DFT results

[r2SCAN] LiY2Ti2O5S2 [Immm]: r.m.s. amplitude of vibration of lithium parallel to the a axis at 298 K = 0.222 Å, root mean square displacement (RMSD) of Li along the crystallographic b axis at 298 K = 0.086 Å, r.m.s. amplitude of thermal vibration of Li along the c-axis at T = 298 K = 0.104 Å, r.m.s. amplitude of vibration of yttrium parallel to the a axis at 298 K = 0.069 Å, root mean square displacement (RMSD) of Y along the crystallographic b axis at 298 K = 0.067 Å, r.m.s. amplitude of thermal vibration of Y along the c-axis at T = 298 K = 0.081 Å
[r²SCAN+rVV10] ordered Rb1.5K0.5S [P-4m2, tetragonal]: average on-site IFC (Rb) = 33 N/m, average on-site IFC (K) = 26 N/m, average on-site IFC (S) = 48 N/m